DFT results

* TiSnTeS3, sheet, on the lattice of ZrSnTeS3: HSE06 calculated bandgap energy 0.00 eV
* Hf<sub>2</sub>Sn<sub>3</sub>S<sub>2</sub>Se<sub>8</sub> in P3m1, trigonal, +1.5% biaxial strain in the (0001) plane: rev-vdW-DF2 cell volume per atom 25.6 Å³ per atom
* Ru<sub>2</sub>CuAl<sub>6</sub> in C2/m, monoclinic: r2SCAN calculated bandgap energy 0.00 eV
* Al<sub>3</sub>Y<sub>3</sub>AgCuZn in P-6, hexagonal: mBEEF DOS near E<sub>F</sub> (about ±0.2 eV) 0.489 states/eV per atom
* Rb2HgF6 in Fm-3m, +1.6% uniaxial strain along [001]: r2SCAN ρ 5.053 g cm⁻³, average distance from each atom to its closest neighbor 2.298 Å, shortest Hg nearest-neighbour distance 2.079 Å, maximum first-shell bond length around mercury 2.123 Å, mean transverse strain ε<sub>trans</sub> -0.820 %
* ScWN<sub>3</sub> in R3c, rhombohedral: PBEsol (remark: doubtful: the cell is unstable against strain in DFT) C<sub>11</sub> 385.9 GPa, C<sub>12</sub> 204.5 GPa, C<sub>13</sub> 130.0 GPa, C<sub>33</sub> 265.2 GPa, C<sub>44</sub> 19.23 GPa
* Ag<sub>2</sub>SiSeTe<sub>2</sub> in Cmc2<sub>1</sub>, orthorhombic, -1.6% biaxial strain in the (100) plane: r2SCAN m<sub>h</sub>* (harmonic average over directions) 0.584 m_0, energy relative to the unstrained structure 2.752 meV/atom, average in-plane stress (tensile positive) -0.940 GPa
* Ti<sub>2</sub>VSSe<sub>5</sub> in P3m1, trigonal: OFR2 DOS near E<sub>F</sub> (about ±0.2 eV) 0.382 states/eV per atom, spin polarisation near the Fermi level 44.44 %, maximum local spin moment 1.224 μ_B
* BeHg3S4 in P-43m, at 2 GPa: rMGGAC m<sub>h</sub>* (harmonic average over directions) 0.923 m_0, median optical excitation energy 6.177 eV
* AuCN in P6mm, hexagonal: r2SCAN conduction-band effective mass 0.27 m_0
* GeSnO<sub>2</sub>Br<sub>2</sub> in P4mm, tetragonal: PBEsol DOS near E<sub>F</sub> (about ±0.2 eV) 0.509 states/eV per atom
* SnSi<sub>2</sub> in P3m1, trigonal: SCAN (remark: doubtful: the gap is so narrow that the bands may be crossed or inverted) calculated lowest direct bandgap 0.083 eV
* La3In4Ge2 in C2/m: OFR2 calculated bandgap energy 0.00 eV
* Y<sub>4</sub>N<sub>2</sub>STe<sub>2</sub> in C2/m, monoclinic, -0.8% uniaxial strain along [001]: SG4 calculated bandgap energy 0.68 eV
* Ga<sub>4</sub>N<sub>2</sub>PSb in Amm2, orthorhombic: PET-MAD-S 1.6 (machine-learned potential) G<sub>H</sub> 45.98 GPa, isotropic Young's modulus in the Voigt–Reuss–Hill (VRH) scheme 118.9 GPa, VRH Poisson's ratio 0.293, longitudinal wave velocity of the polycrystalline aggregate 5.308 km s⁻¹, aggregate shear-wave velocity V<sub>S</sub> 2.874 km s⁻¹, θ<sub>D</sub>^el 370.4 K
* VSe in Cmcm, orthorhombic, +1.5% uniaxial strain along [010]: LDA+U magnetic moment 0.00 μB per atom
* Rb2KNb3O9 in P3m1, at 12 GPa: r2SCAN threshold energy for strong absorption (10 per micrometer) 3.330 eV, spectral reflectance at 589 nm 18.11 %, refractive index at a wavelength of 589 nm 2.482, extinction coefficient k at 589 nm 0.000, refractive index at a wavelength of 193 nm 0.715, extinction coefficient k at 193 nm 1.082
* Fe<sub>2</sub>PtNi<sub>4</sub> in Imm2, orthorhombic: PBEsol magnetic moment 1.18 μB per atom
* Ti<sub>4</sub>SnSiC<sub>2</sub> in P-6m2, hexagonal, +0.5% uniaxial strain along [11-20]: LDA DOS near E<sub>F</sub> (about ±0.2 eV) 0.415 states/eV per atom
* Y<sub>3</sub>NiZn<sub>2</sub>Al<sub>3</sub> in P-62m, hexagonal: MACE-MPA-0 (machine-learned potential) C<sub>44</sub> 58.82 GPa, VRH Poisson's ratio 0.241, longitudinal wave velocity of the polycrystalline aggregate 5.001 km s⁻¹, aggregate shear-wave velocity V<sub>S</sub> 2.922 km s⁻¹, θ<sub>D</sub>^el 356.2 K
* PuCo<sub>3</sub> in R-3m, rhombohedral, +1.5% biaxial strain in the (0001) plane, other dimensions held: PET-OMat-S (machine-learned potential) energy relative to the unstrained structure 5.715 meV/atom, average in-plane stress (tensile positive) 4.207 GPa
* Ti<sub>2</sub>FeIr<sub>2</sub>PdAl<sub>2</sub> in P-4m2, tetragonal: PBEsol+DMFT largest lasting magnetic moment of any d shell in the paramagnetic regime 0.591 μ_B, max. instantaneous d moment 1.759 μ_B, mass enhancement m*/m 1.457
* Hf<sub>3</sub>Si<sub>3</sub>N<sub>8</sub> in R3, rhombohedral, +4.5% biaxial strain in the (0001) plane: HSE06@PBE calculated lowest direct bandgap 4.000 eV
* Mn<sub>3</sub>Co in I4/mmm, tetragonal: PET-OMat-S (machine-learned potential) G<sub>H</sub> 101.7 GPa, isotropic Young's modulus in the Voigt–Reuss–Hill (VRH) scheme 237.9 GPa, C<sub>11</sub> 192.4 GPa, C<sub>12</sub> 75.99 GPa, C<sub>13</sub> 89.83 GPa, C<sub>33</sub> 183.9 GPa
* CaTa<sub>7</sub>O<sub>9</sub> in P4/mmm, tetragonal, on the lattice of BaTa7O9: r2SCAN C<sub>33</sub> 348.0 GPa, C<sub>44</sub> 72.26 GPa, VRH Poisson's ratio 0.266, longitudinal wave velocity of the polycrystalline aggregate 5.756 km s⁻¹, aggregate shear-wave velocity V<sub>S</sub> 3.249 km s⁻¹, θ<sub>D</sub>^el 459.8 K
* wurtzite GaAs in P63mc, +3.6% shear strain between [0001] and [1-100]: HSE06 calculated bandgap energy 1.27 eV [measured: unstrained GaAs (phase not stated): band gap = 1.42 eV (298 K, direct, high purity)]
* HfPt<sub>2</sub>Se<sub>5</sub>Te in P3m1, trigonal, on the lattice of VPt2Se5Te: LDA calculated bandgap energy 0.00 eV
* LiSc<sub>2</sub>BiO<sub>6</sub> in R3, rhombohedral, -1.5% biaxial strain in the (0001) plane: PET-OMAD-S (machine-learned potential) cell volume per atom 11.7 Å³ per atom
* wurtzite-stannite Cu<sub>2</sub>ZnSiS<sub>4</sub>, +1.5% uniaxial strain along [010]: LDA calculated bandgap energy 1.62 eV [measured: unstrained Cu2ZnSiS4 (wurtz-stannite, Pmn21): band gap = 2.99 eV (indirect, E perpendicular to c, extrapolated to 0 K)]
* Mo<sub>4</sub>GaGeC<sub>2</sub> in P-6m2, hexagonal: r2SCAN cell volume per atom 13.3 Å³ per atom
* Fe3Zn in R-3m, no spin: PBEsol DOS near E<sub>F</sub> (about ±0.4 eV) 1.437 states/eV per atom, E − E<sub>FM</sub> (reference started ferromagnetic) 37.51 meV per Fe atom
* HfSn<sub>3</sub>S<sub>7</sub>Se in R3m, rhombohedral, -2.4% biaxial strain in the (0001) plane: AM05 calculated lowest direct bandgap 0.573 eV